Crystal & Case & Method & Remark & Length of the newly formed Cl-Li bond in the product [Å] \\
\hline
LiF(100) & ligand transfer F* + BF2Cl → Cl* + BF3, which hands Cl to a top Li atom (originally bonded to 5 F), 1.18 nm² cell & r2SCAN+rVV10 & the product has a lower form & 2.31 \\